DFT results

r2SCAN predicts that Au-197 Moessbauer spectrometry of Ag-Au-Sn compound Ag4AuSn (space group No. 38) has a Mössbauer quadrupole splitting of gold of 0.30 mm/s, an electric field gradient V_zz at Au of 2.44 ×10²¹ V/m² and a η_Q(Au) of 0.97.
r2SCAN+SOC predicts that nickel gallium germanide (Ni14GaGe) (space group No. 123) has a magnetic anisotropy constant K of 0.14 MJ/m³, an anisotropy energy E_ani of 0.013 meV per magnetic atom, an anisotropy field B_a of 0.62 T, a dimensionless magnetic hardness (κ) of 0.74 and a BH_max limit of 63 kJ/m³.
r2SCAN gives silver hafnium titanium sulfide (Ag2HfTi2S6) (space group No. 162) a magnetic moment of 0.00 μB per atom.
r2SCAN+rVV10 predicts that the Ni-Pt-Bi compound NiPtBi (space group No. 164) has an electric field gradient V_zz at Pt of -7.45 ×10²¹ V/m² and a η_Q(Pt) of 0.00.
r2SCAN gives the Zr-Ir-Pt compound Zr2IrPt5 (space group No. 55) an electric field gradient V_zz at Ir of -5.41 ×10²¹ V/m² and a η_Q(Ir) of 0.38.
HSE06+SOC gives holes in sodium calcium iridium hydride (NaCaIrH6) (space group No. 216) (remark: The holes are so heavy that they may hop rather than move in bands, which the calculation assumes) a maximum power factor divided by relaxation time at 300 K of 7.7 ×10¹⁰ W/(m K² s), a maximum power factor divided by relaxation time at 600 K of 6.2 ×10¹⁰ W/(m K² s) and a maximum power factor divided by relaxation time at 900 K of 6.7 ×10¹⁰ W/(m K² s).
HSE06 predicts that nickel substituting for silicon in amorphous Si-N-O (40 at.% N and 20 at.% O, balance Si) (site-averaged) (remark: this method missed its lab check in oxides; a learned potential made the glass) has a vertical trap level above the valence band edge for q = -1 → 0 of 0.49 eV and a vertical (Franck–Condon) -1 → 0 transition level below the CBM of 4.30 eV.
r2SCAN gives the 193Ir Mössbauer spectrum of Ca3IrZn2 (space group Pnma) a Mössbauer quadrupole splitting of iridium of 2.01 mm/s, an electric field gradient V_zz at Ir of 12.5 ×10²¹ V/m² and a η_Q(Ir) of 0.50.
r2SCAN predicts that Au-197 Moessbauer spectrometry of rubidium gold fluoride (RbAu2F7) (space group No. 15) has a Mössbauer quadrupole splitting of gold of -2.78 mm/s, an electric field gradient V_zz at Au of -24.3 ×10²¹ V/m² and a η_Q(Au) of 0.70.
r2SCAN gives the Th-Pt-Au compound Th4Pt3Au (space group No. 44) an electric field gradient V_zz at Au of 15.1 ×10²¹ V/m², a η_Q(Au) of 0.43, a magnitude of e²qQ/h at the Au site of 200 MHz and a highest NQR transition frequency for Au of 103 MHz.
r2SCAN+rVV10 predicts that P63/mmc Nb2GaC (0001) on top of P3221 SiO2 (10-10) (remark: this method failed a lab check: work of separation) has a work per unit area to separate the interface into two free surfaces of 2.86 J/m2.
r2SCAN+rVV10 gives P-4m2 AlGaAs2 (001) [zincblende (100)] on top of I4mm Pb2ZrTiO6 (110) [perovskite (100)] a work per unit area to separate the interface into two free surfaces of 1.78 J/m2 and an interfacial dipole of 1.89 eV.
r2SCAN+SOC predicts that holes in zinc sulfide (ZnS) (space group No. 186) has a thermopower at 600 K for a doping level of 1e+18 cm⁻³ of 676 μV K⁻¹ and a thermopower at 600 K for a doping level of 1e+19 cm⁻³ of 478 μV K⁻¹.
r2SCAN gives the Cr-Co compound CrCo (space group No. 221) a second-order elastic constant C11 of 347 GPa, a second-order elastic constant C12 of 176 GPa and a second-order elastic constant C44 of 179 GPa.
r2SCAN+SOC gives manganese palladium arsenide (MnPdAs2) (space group No. 31) a magnetic anisotropy constant K of 0.098 MJ/m³, an anisotropy energy E_ani of 0.042 meV per magnetic atom, an anisotropy field B_a of 0.41 T, a dimensionless magnetic hardness (κ) of 0.59 and a BH_max limit of 71 kJ/m³.
r2SCAN predicts that Os-189 Moessbauer spectrometry of lithium barium osmium nitride (LiBa2OsN4) (space group No. 11) has an Os Mössbauer quadrupole coupling constant e²qQ of -3.00 mm/s, an electric field gradient V_zz at Os of -4.21 ×10²¹ V/m² and a η_Q(Os) of 0.18.
r2SCAN gives CaMgPt2Al2 (space group P-3m1) an electric field gradient V_zz at Pt of 16.8 ×10²¹ V/m² and a η_Q(Pt) of 0.00.
r2SCAN+rVV10 with HSE06 band edges predicts that P-3m1 HfTe2(0001) on Fm-3m PbS(110) (remark: this method failed a lab check: a barrier's change between two metals on one substrate) has a barrier height Φ_Bn of 0.29 eV and a barrier height Φ_Bp of 0.01 eV.
r2SCAN gives the 193Ir Mössbauer spectrum of GdIrSi (space group Pnma) a Mössbauer quadrupole splitting of iridium of -2.24 mm/s, an electric field gradient V_zz at Ir of -12.7 ×10²¹ V/m² and a η_Q(Ir) of 0.96.
r2SCAN+rVV10 with HSE06 band edges gives a native zinc interstitial in mercury zinc telluride (HgZn2Te3) (space group No. 9) (remark: further charges may be stable) a (+2/0) CTL above the VBM of 0.74 eV and a (+2/0) CTL below the CBM of 0.69 eV.
r2SCAN gives Ir-193 Moessbauer spectrometry of Y-Mg-Ir compound Y4Mg3Ir2 (space group No. 10) a Mössbauer quadrupole splitting of iridium of 3.85 mm/s, an electric field gradient V_zz at Ir of 23.6 ×10²¹ V/m² and a η_Q(Ir) of 0.59.
r2SCAN+SOC gives Y2Cr2Ge2C (space group No. 12) an orbital magnetic moment of chromium with spins along the b axis of -0.015 Bohr magnetons.
r2SCAN+rVV10 with HSE06 band edges gives monolayer ZrNCl stacked on monolayer PbI2 a conduction band offset E_c(top layer) − E_c(bottom layer) of -0.215 eV.
r2SCAN gives the Zr-Mo-Mn compound ZrMoMn4 (space group No. 216) an asymptotic Curie temperature of -2210 K.
r2SCAN with HSE06 band edges gives a native gold interstitial in barium silver gold oxide (Ba4AgAuO6) (space group No. 63) (growth conditions giving the lowest defect formation energy) (remark: further charges may be stable) a formation energy with the Fermi level at midgap of 2.88 eV.
r2SCAN predicts that the La-Au-Cd compound LaAuCd2 (space group No. 63) has a η_Q(La) of 0.08, an electric field gradient V_zz at Au of 26.8 ×10²¹ V/m² and a η_Q(Au) of 0.06.
r2SCAN predicts that the 197Au Mössbauer spectrum of Pd6AuZn2 (space group P42/mnm) has a Mössbauer quadrupole splitting of gold of -1.05 mm/s, an electric field gradient V_zz at Au of -9.93 ×10²¹ V/m² and a η_Q(Au) of 0.11.
r2SCAN gives La5Pt2Sb (space group I4/mcm) an electric field gradient V_zz at Pt of 2.93 ×10²¹ V/m² and a η_Q(Pt) of 0.54.
r2SCAN+rVV10 gives monolayer MoS2 on Rh(110) a VL shift on addition of the two-dimensional layer of 0.416 eV.
r2SCAN+rVV10 gives KAgHgBr5 (space group C2/c) an electric field gradient V_zz at Ag of -5.36 ×10²¹ V/m².
r2SCAN+rVV10 shifted to the HSE06 gap gives Tl2AgICl4 (space group No. 10) a photon energy hν at the 10 per micron onset of direct absorption of 3.37 eV.
r2SCAN+SOC predicts that Sr2Fe2Ge2C (space group C2/m) has a local orbital moment on Fe with [1 0 0.96] as the spin quantisation axis of 0.054 Bohr magnetons, a local orbital moment on Ge with [1 0 0.96] as the spin quantisation axis of 0.000 Bohr magnetons, an orbital magnetic moment of iron with spins along the b axis of 0.034 Bohr magnetons and an orbital magnetic moment of germanium with spins along the b axis of 0.004 Bohr magnetons.